Q: What does r2SCAN+rVV10 with HSE06 band edges give for α-Al4SiC4 (10-10) with a rhombohedral NaScO2 (0001) overlayer?
A: The valence band step from Al4SiC4 to NaScO2 is -1.25 eV and the conduction band step from Al4SiC4 to NaScO2 is 2.60 eV.

Task: estimate the r2SCAN+rVV10 with HSE06 band edges result for rock-salt ThP (100) on a cubic MgSe (100) substrate (remark: this method failed a lab check: a barrier's change between two metals on one substrate).
Answer: barrier height ΦBn 0.174 eV and barrier height ΦBp 2.36 eV

Q: What does r2SCAN+rVV10 give for cubic Fe (110) covered by hexagonal Co (10-10)?
A: The work of separation W_sep is 5.05 J m⁻², the shortest interatomic distance across the interface is 2.29 Å and the contact potential difference is -0.173 eV.

Task: estimate the DFT (r2SCAN) result for Os3Ga on amorphous HfSiO4 (remark: a learned potential made the glass).
Answer: work function of the separated electrode 4.51 eV and rigid work of separation 0.561 J m⁻²

Task: estimate the r2SCAN+rVV10 result for orthorhombic GeF2 (011) covered by orthorhombic PtSi (101).
Answer: shortest interatomic distance across the interface 1.71 Å and interface dipole potential step ΔV 0.148 eV

Task: estimate the HSE06 with spin-orbit coupling where it matters, at 300 K result for CaZn2As2 (space group P-3m1).
Answer: HSE06 density-of-states hole mass mdh 0.31 mₑ

Task: estimate the r2SCAN+rVV10 with HSE06 band edges result for tetragonal CuInS2 (101) with a X1-La2SiO5 (100) overlayer.
Answer: valence band step from CuInS2 to La2SiO5 -1.52 eV and conduction band step from CuInS2 to La2SiO5 3.53 eV

Task: estimate the r2SCAN+rVV10 result for cubic LaP (100) covered by bcc Nb (110) (remark: this method failed a lab check: work of separation).
Answer: work of separation W_sep 2.34 J m⁻²